DFT results

Task: estimate the ωB97M(2)//PBE0-D3(BJ) result for the gas-phase reaction In(NEtMe) → In(NHMe) + C2H4 (remark: not checked against measurements).
Answer: enthalpy of reaction at 298 K 86.4 kJ mol⁻¹

Q: What does CCSD(T)//PBE0-D3(BJ) give for the gas-phase reaction SiH3(NHMe) → SiH2 + MeNH2 (remark: not checked against measurements)?
A: The enthalpy of reaction at 298 K is 271.3 kJ mol⁻¹.

Task: estimate the rev-vdW-DF2//PBE0-D3(BJ) result for the gas-phase reaction Al(N(CH3)2)2(EtCp) → Al(cyclo[C(CH2CH2)CHCHCHCH])(N(CH3)2) + HN(CH3)2 (remark: not checked against measurements).
Answer: enthalpy of reaction at 298 K 129.9 kJ mol⁻¹

Q: What does CCSD(T)//PBE0-D3(BJ) give for the gas-phase reaction In(NEt2)3 → In(NHEt)(NEt2)2 + C2H4 (remark: not checked against measurements)?
A: The enthalpy of reaction at 298 K is 72.3 kJ mol⁻¹.

Q: What does r²SCAN+rVV10//PBE0-D3(BJ) give for the gas-phase reaction Al(CH3CH(CH2)CH3)2(CH2CHCH2) → Al(CH3CH(CH2)CH3)(CH2CHCH2)(CH3) + CH3CHCH2 (remark: not checked against measurements)?
A: The enthalpy of reaction at 298 K is 80.1 kJ mol⁻¹.

Task: estimate the r²SCAN-D4//ωB97X-D3(BJ) result for the gas-phase protolysis TiI4 + (CH3)3CNH2 → Ti((CH3)3CNH)I3 + HI (remark: the same calculation in ωB97M-V missed its lab check on transition metals' reaction enthalpies).
Answer: ΔH_rxn at 298 K 33.8 kJ mol⁻¹

Q: What does r²SCAN-D4//ωB97X-D3(BJ) give for the NiH(acac) + AlH₂(acac) product channel of the gas-phase Ni(acac)2 + AlH₃ reaction (acac: acetylacetonate) (remark: not checked against measurements; a ground state's spin is unsure)?
A: The ΔH_rxn at 298 K is -90.7 kJ mol⁻¹.

Task: estimate the rev-vdW-DF2//PBE0-D3(BJ) result for the gas-phase reaction Ni(Me-amd)2 → Ni(Me-amd) + Me-amd (Me-amd: N,N'-dimethylacetamidinate) (remark: not checked against measurements).
Answer: enthalpy of reaction at 298 K 378.1 kJ mol⁻¹